Computed values

Task: estimate the linear response in PBEsol, with spin-orbit coupling result for Nb2SeTe2 (space group P2_1/m, No. 11).
Answer: λep including spin-orbit effects 0.56

Q: What does linear response in PBEsol, with spin-orbit coupling give for AsBi2Te (space group R-3m, No. 166)?
A: The λep including spin-orbit effects is 0.87.